| Crystal | Method | Theoretical widest gap in the density of states around E$_{F}$ [eV] | Theoretical gap between the highest occupied and lowest unoccupied levels [eV] | measured |
|---|---|---|---|---|
| low cristobalite (silica) | DD-r²SCANH | 10.50 | 10.50 | SiO2 (amorphous): band gap 9.3 eV (photoconductivity) |